First-principles data

Ge(Zn) in MgZn3Se4 in P-43m (an ordered alloy) was studied in r²SCAN, where its nearest-neighbour Ge–Se distance, charge state +2 equals 2.39 Å and its Δr(Ge) from the lattice site, q = +2 equals 0.02 Å.